We ran r²SCAN on rhombohedral Bi2Sn3P6 [R3m] and found that its density is 6.405 g/cm³, its mean distance to the nearest neighbour is 2.685 Å, its lattice constant a is 3.963 Å, its lattice constant c is 54.90 Å and its mean distance from the P site to its first shell of neighbours is 2.738 Å.
When BeCd3Se2Te2 [C2] is calculated with GGA-PBEsol, the density is 5.725 g/cm³, the mean distance to the nearest neighbour is 2.445 Å, the lattice constant a is 13.34 Å, the lattice constant b is 6.066 Å, the lattice constant c is 6.047 Å and the β of the conventional cell is 115.8 °.
We ran GGA-PBEsol on orthorhombic NaGaSeTe [I212121] and found that its density is 4.265 g/cm³, its mean distance to the nearest neighbour is 2.587 Å, its lattice constant a is 6.747 Å, its lattice constant b is 7.025 Å, its lattice constant c is 9.832 Å and its mean distance from the Ga site to its 4 nearest neighbours is 2.510 Å.
When tetragonal Cs2SnCl4IBr [I4mm] is calculated with HSE06, the density is 3.649 g/cm³, the mean distance to the nearest neighbour is 2.830 Å, the lattice constant a is 7.921 Å, the lattice constant c is 10.64 Å, the mean distance from Br to its nearest neighbour is 2.599 Å and the mean distance from I to its nearest neighbour is 2.821 Å.
We ran rVV10 on orthorhombic Sb2S3 (antimony sulfide) [Pmn21] and found that its density is 3.772 g/cm³, its mean distance to the nearest neighbour is 2.527 Å, its lattice constant a is 12.46 Å, its lattice constant b is 5.634 Å, its lattice constant c is 4.258 Å and its mean distance from the Sb site to its 3 nearest neighbours is 2.542 Å. Measurements on Sb2S3 (black, Pnma) find a density of 4.6 g/cm³ (298 K).
When monoclinic Ba2SrCa3Mg6 [C2/m] is calculated with GGA-PBEsol, the density is 2.569 g/cm³, the mean distance to the nearest neighbour is 3.496 Å, the lattice constant a is 11.48 Å, the lattice constant b is 8.234 Å, the lattice constant c is 9.140 Å and the β of the conventional cell is 109.9 °.
We ran r²SCAN on trigonal SnGe4C7 [P3m1] and found that its density is 5.858 g/cm³, its mean distance to the nearest neighbour is 1.823 Å, its lattice constant a is 2.782 Å, its lattice constant c is 20.87 Å and its mean distance from the C site to its 4 nearest neighbours is 1.756 Å.
When cubic TaNiSi [F-43m] (+2% biaxial strain in the (001) plane) is calculated with r²SCAN, the density is 9.764 g/cm³, the mean distance to the nearest neighbour is 2.455 Å, the shortest distance from Ni to its first shell of neighbours is 2.455 Å, the longest distance from Ni to its first shell of neighbours is 2.455 Å and the strain normal to the (001) plane is -1.894 %.
We ran GGA-PBEsol on hexagonal Zr3Ag3Cu2 [P-62m] and found that its density is 8.509 g/cm³, its mean distance to the nearest neighbour is 2.709 Å, its lattice constant a is 7.035 Å, its lattice constant c is 3.298 Å and its mean distance from the Ag site to its 10 nearest neighbours is 2.925 Å.
We ran r²SCAN on orthorhombic ordered Ge0.5Sn0.5O2 [Pmmm] and found that its density is 6.566 g/cm³, its mean distance to the nearest neighbour is 1.945 Å, its lattice constant a is 3.043 Å, its lattice constant b is 6.492 Å, its lattice constant c is 6.537 Å and its mean distance from the Sn site to its 6 nearest neighbours is 2.018 Å.
When rhombohedral Cd2YPO6 [R-3] is calculated with r²SCAN, the density is 6.532 g/cm³, the mean distance to the nearest neighbour is 1.877 Å, the lattice constant a is 5.406 Å, the lattice constant c is 13.28 Å and the mean distance from the P site to its 6 nearest neighbours is 1.728 Å.
When Co6SiGe [Fm-3m] is calculated with r²SCAN, the density is 8.371 g/cm³, the mean distance to the nearest neighbour is 2.516 Å, the lattice constant a is 7.117 Å, the mean distance from Ge to its 12 nearest neighbours is 2.516 Å and the mean distance from Si to its 12 nearest neighbours is 2.516 Å.
When diamond (carbon) (-1.2% biaxial strain in the (110) plane) is calculated with r²SCAN, the density is 3.607 g/cm³, the mean distance to the nearest neighbour is 1.525 Å, the shortest distance from C to its first shell of neighbours is 1.525 Å, the longest distance from C to its first shell of neighbours is 1.538 Å and the strain normal to the (110) plane is 0.164 %. In the lab, unstrained C (diamond, Fd-3m) shows a density of 3.52 g/cm³ (300 K).
When hexagonal LiSnAs [P63mc] is calculated with r²SCAN, the density is 4.835 g/cm³, the mean distance to the nearest neighbour is 2.830 Å, the lattice constant a is 4.957 Å, the lattice constant c is 6.474 Å and the mean distance from the Sn site to its 7 nearest neighbours is 3.011 Å.
We ran r²SCAN on orthorhombic BaCd3O4 [Cmmm] and found that its density is 6.243 g/cm³, its mean distance to the nearest neighbour is 2.286 Å, its lattice constant a is 6.220 Å, its lattice constant b is 12.44 Å, its lattice constant c is 3.703 Å and its mean distance from Cd to its 4 nearest neighbours is 2.212 Å.
We ran r²SCAN on monoclinic MgZnSb2O7 [C2] and found that its density is 4.870 g/cm³, its mean distance to the nearest neighbour is 1.916 Å, its lattice constant a is 6.357 Å, its lattice constant b is 9.242 Å, its lattice constant c is 5.218 Å and its β of the conventional cell is 97.96 °.
We ran GGA-PBEsol on half-Heusler YNiSb (-1.2% biaxial strain in the (001) plane) and found that its density is 7.391 g/cm³, its mean distance to the nearest neighbour is 2.699 Å, its shortest distance from Y to its first shell of neighbours is 2.699 Å, its longest distance from Y to its first shell of neighbours is 2.699 Å and its strain normal to the (001) plane is 0.578 %.
When trigonal ordered Sn0.75Ge0.25Te [P3m1] is calculated with r²SCAN+rVV10, the density is 5.660 g/cm³, the mean distance to the nearest neighbour is 2.847 Å, the lattice constant a is 8.248 Å, the lattice constant c is 4.676 Å, the mean distance from Ge to its 3 nearest neighbours is 2.765 Å and the mean distance from Sn to its 3 nearest neighbours is 2.943 Å.
When trigonal NbWSi2C4 [P3m1] is calculated with r²SCAN, the density is 6.673 g/cm³, the mean distance to the nearest neighbour is 1.938 Å, the lattice constant a is 3.146 Å, the lattice constant c is 11.06 Å and the mean distance from the Nb site to its 4 nearest neighbours is 2.069 Å.
We ran r²SCAN on Sr4PBiO [I4mm] and found that its density is 4.890 g/cm³, its mean distance to the nearest neighbour is 2.757 Å, its lattice constant a is 4.885 Å, its lattice constant c is 17.26 Å and its mean distance from the Sr site to its first shell of neighbours is 2.556 Å.
We ran r²SCAN on tetragonal FeGa2S4 (iron thiogallate) [P-42m] (remark: not the ground state) and found that its density is 3.670 g/cm³, its mean distance to the nearest neighbour is 2.297 Å, its lattice constant a is 5.170 Å, its lattice constant c is 5.477 Å and its mean distance from the S site to its 3 nearest neighbours is 2.303 Å.
We ran r²SCAN+rVV10 on MoS3 [Pnma] and found that its density is 3.259 g/cm³, its mean distance to the nearest neighbour is 2.184 Å, its lattice constant a is 14.93 Å, its lattice constant b is 4.420 Å, its lattice constant c is 5.935 Å and its mean distance from the S site to its first shell of neighbours is 2.261 Å.
We ran r²SCAN on hexagonal Au3Cu2In [P-6m2] and found that its density is 13.95 g/cm³, its mean distance to the nearest neighbour is 2.717 Å, its lattice constant a is 2.948 Å, its lattice constant c is 13.17 Å and its mean distance from the Au site to its 12 nearest neighbours is 2.899 Å.
When trigonal Th2NSbO [P3m1] is calculated with r²SCAN, the density is 9.451 g/cm³, the mean distance to the nearest neighbour is 2.525 Å, the lattice constant a is 4.113 Å, the lattice constant c is 7.385 Å and the mean distance from the Sb site to its 12 nearest neighbours is 3.467 Å. In experiments on Th2NSbO ((Na0.25Bi0.75)2O2Cl type, I4/mmm), the density is 9.76 g/cm³ (oxygen saturated, X-ray density).
We ran GGA-PBEsol on orthorhombic Zr2N [Pnnm] and found that its density is 6.914 g/cm³, its mean distance to the nearest neighbour is 2.250 Å, its lattice constant a is 5.353 Å, its lattice constant b is 5.385 Å, its lattice constant c is 3.274 Å and its shortest distance from Zr to another atom is 2.250 Å.
When Ti2NiPd2 [Cm] is calculated with GGA-PBEsol, the density is 8.652 g/cm³, the mean distance to the nearest neighbour is 2.598 Å, the lattice constant a is 8.568 Å, the lattice constant b is 3.660 Å, the lattice constant c is 6.150 Å and the β of the conventional cell is 133.0 °.
We ran r²SCAN on trigonal InAl2AsSb2 [P3m1] and found that its density is 4.646 g/cm³, its mean distance to the nearest neighbour is 2.634 Å, its lattice constant a is 4.336 Å, its lattice constant c is 10.70 Å and its mean distance from the Al site to its 4 nearest neighbours is 2.637 Å.
When hexagonal TaZrCN [P63mc] is calculated with r²SCAN, the density is 10.44 g/cm³, the mean distance to the nearest neighbour is 2.227 Å, the lattice constant a is 3.169 Å, the lattice constant c is 10.91 Å and the mean distance from the Zr site to its 6 nearest neighbours is 2.337 Å.
We ran r²SCAN on orthorhombic W3VSi4 [Pmmm] and found that its density is 10.68 g/cm³, its mean distance to the nearest neighbour is 2.511 Å, its lattice constant a is 3.250 Å, its lattice constant b is 4.427 Å, its lattice constant c is 7.728 Å and its mean distance from the W site to its 12 nearest neighbours is 2.742 Å.
When orthorhombic MgZr3Zn2NiAl2 [Amm2] is calculated with r²SCAN, the density is 5.784 g/cm³, the mean distance to the nearest neighbour is 2.608 Å, the lattice constant a is 4.058 Å, the lattice constant b is 11.43 Å, the lattice constant c is 6.701 Å and the mean distance from the Zn site to its 9 nearest neighbours is 2.771 Å.
When orthorhombic InZn [Pmmn] is calculated with GGA-PBEsol, the density is 7.360 g/cm³, the mean distance to the nearest neighbour is 2.816 Å, the lattice constant c is 4.603 Å and the mean distance from the Zn site to its 12 nearest neighbours is 3.089 Å.
When antifluorite sodium oxide is calculated with r²SCAN, the density is 2.498 g/cm³, the mean distance to the nearest neighbour is 2.374 Å, the lattice constant a is 5.483 Å and the mean distance from the Na site to its 4 nearest neighbours is 2.374 Å. In the lab, it shows a density of 2.36 g/cm³ and a = 5.55 Å (fluorite, X-ray diffraction).